1. gallium arsenide, slab cut parallel to the (110) plane, about 10 Å thick: HSE06@PBE CBM depth below vacuum 3.94 eV
2. wurtzite Si$_{0.5}$Ge$_{0.5}$, (11-20) slab, 5.9 Å film, hydrogen-capped: DFT-r2SCAN CBM depth below vacuum 2.82 eV
3. Sn2GeSe6 (P-31m), sheet, 3 layers: DFT (LDA) CBM depth below vacuum 5.75 eV
4. ordered Cd$_{0.5}$Zn$_{0.5}$O (R3m), (11-20) slab, 6.7 Å film: DFT-PBEsol CBM depth below vacuum 4.90 eV
5. CaPbS2 (R-3m), (11-20) surface, 6.1 Å film: DFT (LDA) CBM depth below vacuum 3.88 eV
6. ordered HgSe$_{0.5}$Te$_{0.5}$ (P3m1), (11-20) slab, 11.2 Å film: PBE+D3(BJ) CBM depth below vacuum 4.36 eV
7. Al$_{2}$NP (R3m), (11-20) slab, 3.5 Å film: rSCAN CBM depth below vacuum 3.11 eV
8. AlBN$_{2}$ (Cm), (010) slab, 6.7 Å film: DFT (LDA) CBM depth below vacuum 3.23 eV
9. Ga$_{3}$As$_{2}$Sb (Imm2), (010) slab, 6.3 Å film: HSE06+D3(BJ) CBM depth below vacuum 4.33 eV
10. delta-cesium lead iodide (Pnma), (010) slab, 4.8 Å film: DFT-PBEsol CBM depth below vacuum 2.89 eV
11. CaCdF4 (R-3m), (11-20) surface, 5.7 Å film: HSE06@PBE CBM depth below vacuum 2.47 eV
12. SnGeSi (Cm), (010) slab, 6.3 Å film, hydrogen-capped: HSEsol CBM depth below vacuum 3.14 eV
13. β-germanium nitride (P6$_{3}$/m), (0001) slab, 6.2 Å film: DFT-PBE CBM depth below vacuum 4.93 eV
14. vacancy-ordered double perovskite cesium tellurium iodide, (111) slab, 13.4 Å film: SCAN CBM depth below vacuum 4.27 eV
15. yttrium orthoaluminate (R-3c), (11-20) slab, 10.6 Å film: SCAN CBM depth below vacuum 2.22 eV
16. SnPt$_{2}$S$_{2}$Te$_{4}$, freestanding sheet: DFT-r2SCAN CBM depth below vacuum 4.26 eV
17. NaAlGe (P4/nmm), (100) surface, 4.2 Å film: DFT-PBE CBM depth below vacuum 3.06 eV
18. α-Ga2O3 (R-3c), (0001) surface, 6.7 Å film: HSE06@PBE CBM depth below vacuum 3.66 eV [experiment: Ga2O3 (C2/m): electron affinity 4 eV (approximate)]
19. CdPSe$_{3}$ (R-3), freestanding sheet, 2 layers: rev-vdW-DF2 CBM depth below vacuum 4.69 eV
20. PbCaO$_{2}$ (Pmma), (100) slab, 9.8 Å film: LAK CBM depth below vacuum 1.80 eV
21. zinc-blende CdTe (F-43m), (110) surface, 7.0 Å film: DFT-PBEsol CBM depth below vacuum 3.73 eV [experiment: CdTe (cubic, F-43m): electron affinity 4.28 eV]
22. ordered Sn$_{0.5}$Ge$_{0.5}$Se (Pmc2$_{1}$), freestanding sheet, 2 layers: r²SCAN+rVV10 (remark: doubtful) CBM depth below vacuum 3.98 eV
23. YTaO4 (I-4m2), (100) surface, 8.0 Å film: HSE06@PBE CBM depth below vacuum 2.38 eV
24. ordered Hf$_{0.5}$Zr$_{0.5}$O$_{2}$ (I4$_{1}$/a), (110) slab, 3.6 Å film: RPBE CBM depth below vacuum 2.20 eV